Computed values

r2SCAN+rVV10 predicts that Zn-doped rock-salt MgO (8 Zn replacing Mg in 16 formula units) (one quasirandom arrangement, vanishing stress tensor, sp. gr. P1) (remark: not checked against measurements) has an effective number of neighbours coordinating magnesium of 6, a maximum displacement d_max of Mg from its ideal site of 0.00 Å and a maximum displacement d_max of O from its ideal site of 0.04 Å.
r2SCAN+rVV10 gives TiO2 in the rutile structure with Ti partially replaced by Mg and Sb (4 and 8, respectively, in 12 formula units) (space group P42/mnm, lowest-energy configuration sampled, fully relaxed at zero pressure) (remark: not checked against measurements) an effective number of neighbours coordinating magnesium of 6, a maximum displacement d_max of Mg from its ideal site of 0.00 Å and a maximum displacement d_max of O from its ideal site of 0.05 Å.